| Compound | Symmetry | Theory | Volume per atom [Å3/atom] |
|---|---|---|---|
| Ta2Nb4SbS7 | Pm | r2SCAN | 20.7 |
| BiCs3S3 | P2_13 | r2SCAN | 40.0 |
| TcGa15ON15 | Cm | r2SCAN | 11.6 |
| Rh4CsGe3 | P4/mmm | PBEsol | 20.7 |
| InZr3N | Cmcm | r²SCAN+rVV10 | 18.4 |
| WAl2O6 | P4_2/mnm | r²SCAN+U | 9.6 |
| MnSn4O24P5 | P1 | r²SCAN+rVV10 | 13.6 |
| Al5Cu2Mn9 | P4/mmm | r2SCAN | 13.6 |